Calculated properties

Sr₅Sb₄O₁₅ (space group P-3m1) | MACE-MPA-0 (machine-learned potential) | volume 14 Å^3/atom
Pd₂ZnSi₂ (space group C2/m) | HSE12 | volume 16 Å^3/atom
Zr6C2N3O (space group C2/m) | r2SCAN meta-GGA | volume 12 Å^3/atom
CaV₂O₅ (space group Cmcm) | GGA-PBEsol | volume 14 Å^3/atom